| Crystal | Space group | Method | Result |
|---|---|---|---|
| monoclinic MnIn2Br6Cl2 | C2/m | r2SCAN+U+rVV10 | effective electron mass in the a direction 0.35 m_0; electron effective mass along [010] 0.45 m_0; out-of-plane (⊥ ab) electron effective mass m* 0.63 m_0 |
| PrGdV2O8 | I-4m2 | r2SCAN meta-GGA | ab-plane effective electron mass 1.3 m_0; effective mass of electrons along the crystallographic c axis 0.96 m_0 |